r²SCAN+rVV10//rev-vdW-DF2 gives solid Rh(C15H23Si2)(cod) (C15H23Si2 has SMILES C[Si](C)(C)c1cc([Si](C)(C)C)[c-]2ccccc12) (molecular solid, space group: P21/c, formula units per primitive cell: 4, packing: hypothetical, from the Co analog) (remark: the same calculation in rev-vdW-DF2 missed its lab check on differences between like compounds) a static energy of sublimation ΔE_sub, phonons and molecular vibrations excluded of 131.2 kJ mol⁻¹ and a sublimation enthalpy at 298 K, estimated as the static lattice energy magnitude minus 2RT of 126.2 kJ mol⁻¹.
HSE06 ΔSCF on r²SCAN+rVV10 geometries predicts that an N atom (in AlClH2N; bonded to 2 H and Al; accepting an H bond from O) of the adsorbed product of the step O-AlCl2* + NH3 → O-AlCl(NH2)* + HCl (earlier: AlCl3 monomer binds at O-H and loses Cl as HCl) on α-cristobalite SiO2(101) surface with 4.9 single silanol groups per nm² (coverage = 0.61/nm2) (remark: its lab check passed, but had no case like this; the product may have lower forms) has a BE(N 1s) relative to E_vac of the surface prior to adsorption (single-line experimental calibration) of 404.26 eV.
r²SCAN predicts that an O atom (bonded to 3 Ga; 3.50 Å from the defect) at interstitial H (charge -1; as a hydroxyl; nearest metals Zn at 2.5 Å, Ga at 2.6 Å, Zn at 2.6 Å, Zn at 2.6 Å and Zn at 2.6 Å) in Ga-Zn-O in the amorphous phase (Ga:Zn at. ratio 1:1) (remark: such values missed their lab check; a learned potential made the glass; it may ionize in a larger cell; metals trap two of the electrons, and in HSE06 such forms are almost never as stable as charge +1; includes a lasting rearrangement of the glass) has a ¹⁷O quadrupolar coupling constant C_Q of 5.77 MHz and an electric field gradient asymmetry parameter of 0.07.
LC-ωPBE-D3(BJ)/SMD//B3LYP-D4 predicts that the aqueous reaction of the OH⁻ ion with B(OH)F-OSi(OH)3 (a model cluster for borosilicate glass) that breaks the B–O bond (3 additional explicit water molecules, 1 M etchant, associative mechanism) (remark: this method missed its lab check) has a Gibbs energy change ΔG for forming the prereaction complex from the separated reactants at 25 °C of -27.3 kJ mol⁻¹, a Gibbs free energy of the first transition state (B-O bond formation and H transfer) relative to the separated reactants at 25 °C of -7.6 kJ mol⁻¹, a free energy ΔG of the reaction intermediate referenced to infinitely separated reactants (adduct, 25 °C) of -68.0 kJ mol⁻¹, a relative free energy of TS2 at 25 °C (B-O cleavage, separated reactants taken as zero) of 1.0 kJ mol⁻¹ and a free energy of the product complex with respect to the isolated reactants at 25 °C of -58.2 kJ mol⁻¹.